Simulation summary

We ran r²SCAN on an O atom (bonded to 2 Ga and 2 Zn; 2.83 Å from the defect) at an O vacancy holding two H (charge 0; as two H on metals; the missing O was bonded to 1 In, 1 Ga and 1 Zn; nearest metals Ga at 2.0 Å, Zn at 2.2 Å, In at 2.2 Å, Ga at 3.0 Å and Zn at 3.7 Å) in low-density a-InGaZnO4 model with ρ = 4.75 g·cm⁻³ (remark: such values missed their lab check; a learned potential made the glass) and found that its ¹⁷O quadrupole coupling C_Q (eQV_zz/h) is 2.85 MHz and its quadrupole asymmetry parameter η is 0.86.